When Al2 O6 Pb1 Sn1 (space group No. 38) is calculated with DFT-PBEsol, the median energy of the optical transitions is 6.234 eV.
When ilmenite-type ZnSnO3 (+2.25% shear, axes [11-20] and [0001]) is calculated with DFT-PBEsol, the median energy of the optical transitions is 7.977 eV, the energy relative to the unstrained cell is 0.521 meV/atom and the shear stress is 0.663 GPa.
When Al2 Ga2 Mg1 O8 Zn1 (space group No. 44) (under biaxial strain of -1.5% in the (001) plane, other dimensions fixed) is calculated with DFT-PBEsol, the median energy of the optical transitions is 10.97 eV, the energy relative to the unstrained cell is 6.572 meV/atom and the mean in-plane stress, positive in tension is -6.721 GPa.
When Hg1 Se1 Sn1 Te1 (space group No. 186) is calculated with r2SCAN+rVV10, the median energy of the optical transitions is 3.138 eV.